Calculated properties

Fr2NaLiSe2 [P-4m2] / MVS / calculated minimum direct energy gap 3.311 eV
ZrMo₂Se₈ [P-3m1] / r2SCAN+D3(BJ) / theoretical density 4.846 g/cc / ⟨dNN⟩ 2.325 Å / lattice constant a 7.570 Å / lattice constant c 6.317 Å / average Zr-site bond length (6 nearest neighbors) 2.642 Å
B₆As₅Sb [Cm] / DFT-r2SCAN (remark: doubtful: it includes the strain energy of another functional's geometry) / E_form 0.00 eV per atom
LiGeP [R3m] / PET-OMat-S (machine-learned potential) / polycrystalline shear modulus in the Voigt-Reuss-Hill approximation 33.57 GPa / isotropic Young's modulus in the Voigt–Reuss–Hill (VRH) scheme 76.20 GPa / elastic tensor component C11 112.6 GPa / elastic tensor component C12 18.52 GPa / elastic tensor component C13 6.19 GPa / elastic tensor component C33 51.64 GPa
Mo₂Al₃ [I4/mmm], cell parameters taken from Fe₂Al₃ / rMS-RPBEl (remark: doubtful) / density of states within about 0.2 eV of the Fermi energy 0.838 states/eV per atom
MnFe₈Pd₂Ni [Pmm2], -1.2% axial strain in the [001] direction / DFT-HSE06 / calculated band-gap energy 0.00 eV
As₄Te₅ [P2₁/m], at p = 1.5 GPa / HSE06+D3 / maximum first-shell bond length around arsenic 2.637 Å / volume strain εV -8.950 %
Ca₂Ti₂SnO₈ [C2/m], +3% axial strain in the [001] direction / DD-RSH-CAM / calculated minimum direct energy gap 6.505 eV
Al4MnCu [P4/mmm] / DFT-PBEsol / average volume per atom 13.5 A^3/atom
CrMn₂I₆ [C2/m], biaxially strained by +0.5% in the (001) plane / rev-vdW-DF2 / average volume per atom 32.9 A^3/atom
RhRu7 [Fm-3m] / MS0 / density of states within about 0.2 eV of the Fermi energy 0.899 states/eV per atom
LaErNi₄Ga₂ [P-6m2] / PET-OMat-S (machine-learned potential) / average volume per atom 17.2 A^3/atom